Simulation summary

## rhombohedral potassium lutetium indium selenide K₂LuInSe₄ (space group R3̄m)
r2SCAN meta-GGA results
density: 5.14 g/cm³
energy above competing phases: 28 meV/atom
cohesive energy: 3.84 eV/atom

## CaW2B6 (space group Immm)
r2SCAN meta-GGA results
density: 8.39 g/cm³
energy above competing phases: 42 meV/atom
cohesive energy: 6.52 eV/atom
states at Fermi level: 0.29 per eV per atom

## cubic Sr-Pt compound SrPt (space group Pm3̄m)
r2SCAN meta-GGA results
density: 9.58 g/cm³
energy above competing phases: 113 meV/atom
cohesive energy: 4.53 eV/atom
states at Fermi level: 0.14 per eV per atom

## Sr2YCu3O7 (space group Pmmm)
r2SCAN meta-GGA results
density: 5.83 g/cm³
energy above competing phases: 19 meV/atom
cohesive energy: 5.10 eV/atom
states at Fermi level: 0.18 per eV per atom

## rhombohedral barium holmium oxide Ba₃Ho₄O₉ (space group R3̄c)
r2SCAN meta-GGA results
density: 7.55 g/cm³
energy above competing phases: -9 meV/atom

## perovskite potassium magnesium hydride
r2SCAN+rVV10 results
density: 1.75 g/cm³
energy above competing phases: -19 meV/atom
cohesive energy: 2.33 eV/atom

## Heusler Co₂MnSb
r2SCAN meta-GGA results
density: 9.18 g/cm³
energy above competing phases: -22 meV/atom
cohesive energy: 3.97 eV/atom
states at Fermi level: 0.20 per eV per atom

## BaZnO2 (space group P3121)
r2SCAN meta-GGA results
density: 5.80 g/cm³
energy above competing phases: -11 meV/atom
cohesive energy: 4.56 eV/atom